InSbTe2 (R3m), (11-20) surface, 10.7 Å film | HSE06 | calculated bandgap 0.29 eV
NbPdSi(110) surface (Pnma), 9.7 Å film | HISS | calculated bandgap 0.00 eV
FrLi2As, (010)-oriented slab, about 14 Å thick (on the ordered crystal's own axes) | HSE06 | calculated bandgap 1.19 eV
TaTe3 (P21/m) | HSE06+D3(BJ) | calculated bandgap 0.00 eV
LaRhNiP2 (P4/nmm) | HISS | calculated bandgap 0.00 eV
HfAgZn(11-20) surface (P-6m2), 11.3 Å film | r2SCAN | calculated bandgap 0.00 eV
Ti3Ni5 (P4/mmm), (110) surface, 4.3 Å film | r2SCAN | calculated bandgap 0.00 eV
Ru4NiAl4Ge (Cm) | r2SCAN | calculated bandgap 0.00 eV
ScIrGa2 (P21/m), (001) surface, 9.6 Å film | r2SCAN+SOC | calculated bandgap 0.00 eV
CrAl4 (I4/m) | HISS | calculated bandgap 0.00 eV
NaHf2ZrO6 (Cm) | vdW-DF | calculated bandgap 0.00 eV
BiAlO3(001) surface (Pcca), 9.8 Å film | HISS+SOC | calculated bandgap 3.01 eV
ZrCu2Sn (P63/mmc), (10-10) surface, 3.7 Å film | HSE06 | calculated bandgap 0.00 eV
CaZn2GaAl(100) surface (Imm2), 10.2 Å film | vdW-DF-cx | calculated bandgap 0.00 eV
NiSnSb(010) surface (Pmn2_1), 10.9 Å film | mBEEF | calculated bandgap 0.00 eV
TiP2O6F2 (P-3m1), sheet, 1 layer | HISS | calculated bandgap 5.00 eV
Hg2Be3Se3Te2 (Cm) | rSCAN | calculated bandgap 0.79 eV
Ca2LaSbO6(001) surface (P2_1/c), 16.5 Å film | HLE16 (remark: doubtful: the cells may differ in a second way, such as a distortion that only some of them made, so their differences needn't come from the stated change) | calculated bandgap 1.90 eV
YPdNiIn, (110) film, about 9 Å thick | optB88-vdW | calculated bandgap 0.00 eV
Sb2OSSe (C2/m) | HSE06+D3 | calculated bandgap 1.63 eV
CdSnS2(11-20) surface (P6_3mc), 9.9 Å film | HSE06 | calculated bandgap 2.16 eV
Pd2NiAu (R-3m), (10-10) surface, 7.9 Å film | HSE06 | calculated bandgap 0.00 eV
CuAl5, (110)-oriented slab, about 9 Å thick ({111} on the underlying cubic axes), with Mg for the outermost Al | HSE06 | calculated bandgap 0.00 eV
Rb2CrCl4 (I4/mmm), (100) surface, 9.9 Å film | HSE12s (remark: doubtful) | calculated bandgap 1.65 eV